{"compound": "tetragonal WRu2Pt", "space_group": "P4/mmm", "method": "DFT (r2SCAN)", "ωp [eV]": 5.67, "square root of the mean-square Fermi velocity [×10⁵ m/s]": 6.70, "ρλ [×10⁻¹⁶ Ω m²]": 11.0, "minimum plasma frequency [eV]": 5.34, "maximum Drude plasma frequency [eV]": 5.83, "ρλ along the most favorable axis [×10⁻¹⁶ Ω m²]": 10.3}
{"compound": "tetragonal Y2Pt4Ge3Si", "space_group": "P-4m2", "method": "DFT (r2SCAN)", "ωp [eV]": 4.85, "square root of the mean-square Fermi velocity [×10⁵ m/s]": 5.93, "ρλ [×10⁻¹⁶ Ω m²]": 13.0, "minimum plasma frequency [eV]": 3.69, "maximum Drude plasma frequency [eV]": 5.34, "ρλ along the most favorable axis [×10⁻¹⁶ Ω m²]": 10.8}
{"compound": "monoclinic Hf4AsTe5", "space_group": "C2/m", "method": "r²SCAN+rVV10", "ωp [eV]": 2.35, "square root of the mean-square Fermi velocity [×10⁵ m/s]": 4.41, "ρλ [×10⁻¹⁶ Ω m²]": 41.9, "minimum plasma frequency [eV]": 1.25, "maximum Drude plasma frequency [eV]": 3.31, "ρλ along the most favorable axis [×10⁻¹⁶ Ω m²]": 21.4}
{"compound": "hexagonal Ca3Ga2Al3", "space_group": "P63/mmc", "method": "DFT (r2SCAN)", "ωp [eV]": 3.50, "square root of the mean-square Fermi velocity [×10⁵ m/s]": 5.74, "ρλ [×10⁻¹⁶ Ω m²]": 23.7, "minimum plasma frequency [eV]": 3.35, "maximum Drude plasma frequency [eV]": 3.58, "ρλ along the most favorable axis [×10⁻¹⁶ Ω m²]": 23.0}
{"compound": "monoclinic Hf2Zr3Rh2", "space_group": "C2/m", "method": "DFT (r2SCAN)", "ωp [eV]": 3.00, "square root of the mean-square Fermi velocity [×10⁵ m/s]": 2.45, "ρλ [×10⁻¹⁶ Ω m²]": 14.9, "minimum plasma frequency [eV]": 2.65, "maximum Drude plasma frequency [eV]": 3.42, "ρλ along the most favorable axis [×10⁻¹⁶ Ω m²]": 12.1}
{"compound": "orthorhombic BaCuZn3", "space_group": "Cmcm", "method": "DFT (r2SCAN)", "ωp [eV]": 4.21, "square root of the mean-square Fermi velocity [×10⁵ m/s]": 4.79, "ρλ [×10⁻¹⁶ Ω m²]": 14.4, "minimum plasma frequency [eV]": 4.13, "maximum Drude plasma frequency [eV]": 4.25, "ρλ along the most favorable axis [×10⁻¹⁶ Ω m²]": 14.0}
{"compound": "hexagonal Pd2SnTe", "space_group": "P-6m2", "method": "DFT (r2SCAN)", "ωp [eV]": 4.93, "square root of the mean-square Fermi velocity [×10⁵ m/s]": 7.58, "ρλ [×10⁻¹⁶ Ω m²]": 16.3, "minimum plasma frequency [eV]": 4.48, "maximum Drude plasma frequency [eV]": 5.14, "ρλ along the most favorable axis [×10⁻¹⁶ Ω m²]": 15.2}
{"compound": "monoclinic Ca2NiFeO6", "space_group": "C2/m", "method": "r²SCAN+U", "ωp [eV]": 2.62, "square root of the mean-square Fermi velocity [×10⁵ m/s]": 3.81, "ρλ [×10⁻¹⁶ Ω m²]": 28.9, "minimum plasma frequency [eV]": 2.26, "maximum Drude plasma frequency [eV]": 2.86, "ρλ along the most favorable axis [×10⁻¹⁶ Ω m²]": 25.8}
{"compound": "Rh3Sb", "space_group": "P63/mmc", "method": "DFT (r2SCAN)", "ωp [eV]": 3.89, "square root of the mean-square Fermi velocity [×10⁵ m/s]": 3.53, "ρλ [×10⁻¹⁶ Ω m²]": 12.2, "minimum plasma frequency [eV]": 3.40, "maximum Drude plasma frequency [eV]": 4.72, "ρλ along the most favorable axis [×10⁻¹⁶ Ω m²]": 8.88}
{"compound": "CuGe2P3", "space_group": "Imm2", "method": "DFT (r2SCAN)", "ωp [eV]": 0.63, "square root of the mean-square Fermi velocity [×10⁵ m/s]": 3.06, "ρλ [×10⁻¹⁶ Ω m²]": 415, "minimum plasma frequency [eV]": 0.37, "maximum Drude plasma frequency [eV]": 0.88, "ρλ along the most favorable axis [×10⁻¹⁶ Ω m²]": 225}
{"compound": "Rb2CrSnBr6", "space_group": "I4/mmm", "method": "r²SCAN+U+rVV10", "ωp [eV]": 1.44, "square root of the mean-square Fermi velocity [×10⁵ m/s]": 4.23, "ρλ [×10⁻¹⁶ Ω m²]": 110, "minimum plasma frequency [eV]": 1.42, "maximum Drude plasma frequency [eV]": 1.46, "ρλ along the most favorable axis [×10⁻¹⁶ Ω m²]": 84.9}
{"compound": "rhombohedral Sc4Ru2CuZn", "space_group": "R-3m", "method": "DFT (r2SCAN)", "ωp [eV]": 4.61, "square root of the mean-square Fermi velocity [×10⁵ m/s]": 4.78, "ρλ [×10⁻¹⁶ Ω m²]": 11.9, "minimum plasma frequency [eV]": 4.60, "maximum Drude plasma frequency [eV]": 4.62, "ρλ along the most favorable axis [×10⁻¹⁶ Ω m²]": 11.9}
{"compound": "orthorhombic Cr2RhB2", "space_group": "Immm", "method": "DFT (r2SCAN)", "ωp [eV]": 2.40, "square root of the mean-square Fermi velocity [×10⁵ m/s]": 2.26, "ρλ [×10⁻¹⁶ Ω m²]": 20.7, "minimum plasma frequency [eV]": 2.06, "maximum Drude plasma frequency [eV]": 2.76, "ρλ along the most favorable axis [×10⁻¹⁶ Ω m²]": 16.2}
{"compound": "tetragonal VNi7Sb2As2", "space_group": "I4/mmm", "method": "DFT (r2SCAN)", "ωp [eV]": 3.97, "square root of the mean-square Fermi velocity [×10⁵ m/s]": 4.02, "ρλ [×10⁻¹⁶ Ω m²]": 14.8, "minimum plasma frequency [eV]": 1.36, "maximum Drude plasma frequency [eV]": 4.76, "ρλ along the most favorable axis [×10⁻¹⁶ Ω m²]": 10.5}
{"compound": "monoclinic Rh8Ir2Pt", "space_group": "C2/m", "method": "DFT (r2SCAN)", "ωp [eV]": 7.11, "square root of the mean-square Fermi velocity [×10⁵ m/s]": 4.79, "ρλ [×10⁻¹⁶ Ω m²]": 5.09, "minimum plasma frequency [eV]": 7.06, "maximum Drude plasma frequency [eV]": 7.17, "ρλ along the most favorable axis [×10⁻¹⁶ Ω m²]": 5.01}
{"compound": "Ta3Nb3Pd2", "space_group": "C2/m", "method": "DFT (r2SCAN)", "ωp [eV]": 4.24, "square root of the mean-square Fermi velocity [×10⁵ m/s]": 3.68, "ρλ [×10⁻¹⁶ Ω m²]": 11.4, "minimum plasma frequency [eV]": 3.96, "maximum Drude plasma frequency [eV]": 4.46, "ρλ along the most favorable axis [×10⁻¹⁶ Ω m²]": 10.2}
{"compound": "monoclinic Zr2S3", "space_group": "P21/m", "method": "DFT (r2SCAN)", "ωp [eV]": 0.80, "square root of the mean-square Fermi velocity [×10⁵ m/s]": 1.73, "ρλ [×10⁻¹⁶ Ω m²]": 139, "minimum plasma frequency [eV]": 0.66, "maximum Drude plasma frequency [eV]": 0.92, "ρλ along the most favorable axis [×10⁻¹⁶ Ω m²]": 109}
{"compound": "orthorhombic Nb3VMo8", "space_group": "Immm", "method": "DFT (r2SCAN)", "ωp [eV]": 6.46, "square root of the mean-square Fermi velocity [×10⁵ m/s]": 7.36, "ρλ [×10⁻¹⁶ Ω m²]": 9.43, "minimum plasma frequency [eV]": 6.23, "maximum Drude plasma frequency [eV]": 6.65, "ρλ along the most favorable axis [×10⁻¹⁶ Ω m²]": 9.19}
{"compound": "rhombohedral terbium trialuminide (TbAl3)", "space_group": "R-3m", "method": "DFT (r2SCAN)", "ωp [eV]": 4.20, "square root of the mean-square Fermi velocity [×10⁵ m/s]": 6.58, "ρλ [×10⁻¹⁶ Ω m²]": 19.2, "minimum plasma frequency [eV]": 4.16, "maximum Drude plasma frequency [eV]": 4.30, "ρλ along the most favorable axis [×10⁻¹⁶ Ω m²]": 18.9}
{"compound": "orthorhombic Ta3Mo3B4", "space_group": "Amm2", "method": "DFT (r2SCAN)", "ωp [eV]": 4.24, "square root of the mean-square Fermi velocity [×10⁵ m/s]": 4.88, "ρλ [×10⁻¹⁶ Ω m²]": 14.0, "minimum plasma frequency [eV]": 3.94, "maximum Drude plasma frequency [eV]": 4.49, "ρλ along the most favorable axis [×10⁻¹⁶ Ω m²]": 12.6}
{"compound": "monoclinic Tl3RhCl7", "space_group": "Cm", "method": "r²SCAN+rVV10", "ωp [eV]": 1.12, "square root of the mean-square Fermi velocity [×10⁵ m/s]": 1.37, "ρλ [×10⁻¹⁶ Ω m²]": 55.3, "minimum plasma frequency [eV]": 0.89, "maximum Drude plasma frequency [eV]": 1.39, "ρλ along the most favorable axis [×10⁻¹⁶ Ω m²]": 36.7}
{"compound": "orthorhombic HfCuGaAl", "space_group": "Pmmm", "method": "DFT (r2SCAN)", "ωp [eV]": 5.24, "square root of the mean-square Fermi velocity [×10⁵ m/s]": 7.42, "ρλ [×10⁻¹⁶ Ω m²]": 14.2, "minimum plasma frequency [eV]": 4.84, "maximum Drude plasma frequency [eV]": 5.64, "ρλ along the most favorable axis [×10⁻¹⁶ Ω m²]": 11.6}
{"compound": "cubic PdGaSi", "space_group": "F-43m", "method": "DFT (r2SCAN)", "ωp [eV]": 7.44, "square root of the mean-square Fermi velocity [×10⁵ m/s]": 11.1, "ρλ [×10⁻¹⁶ Ω m²]": 10.3}
{"compound": "ZnIn2Bi", "space_group": "R3m", "method": "r²SCAN+rVV10", "ωp [eV]": 6.36, "square root of the mean-square Fermi velocity [×10⁵ m/s]": 10.6, "ρλ [×10⁻¹⁶ Ω m²]": 13.7, "minimum plasma frequency [eV]": 6.20, "maximum Drude plasma frequency [eV]": 6.68, "ρλ along the most favorable axis [×10⁻¹⁶ Ω m²]": 11.1}
{"compound": "ZrAgZn17", "space_group": "R3m", "method": "DFT (r2SCAN)", "ωp [eV]": 3.49, "square root of the mean-square Fermi velocity [×10⁵ m/s]": 5.59, "ρλ [×10⁻¹⁶ Ω m²]": 24.8, "minimum plasma frequency [eV]": 3.20, "maximum Drude plasma frequency [eV]": 4.01, "ρλ along the most favorable axis [×10⁻¹⁶ Ω m²]": 19.3}
{"compound": "tetragonal TiRhIrGe", "space_group": "I-4m2", "method": "DFT (r2SCAN)", "ωp [eV]": 2.58, "square root of the mean-square Fermi velocity [×10⁵ m/s]": 4.59, "ρλ [×10⁻¹⁶ Ω m²]": 39.7, "minimum plasma frequency [eV]": 1.80, "maximum Drude plasma frequency [eV]": 3.68, "ρλ along the most favorable axis [×10⁻¹⁶ Ω m²]": 21.0}
{"compound": "cubic LaCuSn", "space_group": "F-43m", "method": "DFT (r2SCAN)", "ωp [eV]": 0.70, "square root of the mean-square Fermi velocity [×10⁵ m/s]": 2.73, "ρλ [×10⁻¹⁶ Ω m²]": 295}
{"compound": "monoclinic Ba2LaZrO6", "space_group": "C2/m", "method": "DFT (r2SCAN)", "ωp [eV]": 1.77, "square root of the mean-square Fermi velocity [×10⁵ m/s]": 1.75, "ρλ [×10⁻¹⁶ Ω m²]": 30.1, "minimum plasma frequency [eV]": 1.64, "maximum Drude plasma frequency [eV]": 1.93, "ρλ along the most favorable axis [×10⁻¹⁶ Ω m²]": 26.0}
{"compound": "monoclinic LaAg9Zn3", "space_group": "C2/m", "method": "DFT (r2SCAN)", "ωp [eV]": 4.99, "square root of the mean-square Fermi velocity [×10⁵ m/s]": 6.77, "ρλ [×10⁻¹⁶ Ω m²]": 14.3, "minimum plasma frequency [eV]": 4.73, "maximum Drude plasma frequency [eV]": 5.26, "ρλ along the most favorable axis [×10⁻¹⁶ Ω m²]": 13.0}
{"compound": "monoclinic NiCuGa", "space_group": "Cm", "method": "DFT (r2SCAN)", "ωp [eV]": 6.54, "square root of the mean-square Fermi velocity [×10⁵ m/s]": 6.87, "ρλ [×10⁻¹⁶ Ω m²]": 8.12, "minimum plasma frequency [eV]": 5.90, "maximum Drude plasma frequency [eV]": 7.03, "ρλ along the most favorable axis [×10⁻¹⁶ Ω m²]": 7.28}
{"compound": "tetragonal Mn6GeSi", "space_group": "P4/mmm", "method": "DFT (r2SCAN)", "ωp [eV]": 1.83, "square root of the mean-square Fermi velocity [×10⁵ m/s]": 1.88, "ρλ [×10⁻¹⁶ Ω m²]": 30.0, "minimum plasma frequency [eV]": 1.76, "maximum Drude plasma frequency [eV]": 1.86, "ρλ along the most favorable axis [×10⁻¹⁶ Ω m²]": 30.0}
{"compound": "ScTi2Cu6", "space_group": "R-3m", "method": "DFT (r2SCAN)", "ωp [eV]": 3.68, "square root of the mean-square Fermi velocity [×10⁵ m/s]": 3.21, "ρλ [×10⁻¹⁶ Ω m²]": 13.4, "minimum plasma frequency [eV]": 3.64, "maximum Drude plasma frequency [eV]": 3.77, "ρλ along the most favorable axis [×10⁻¹⁶ Ω m²]": 13.2}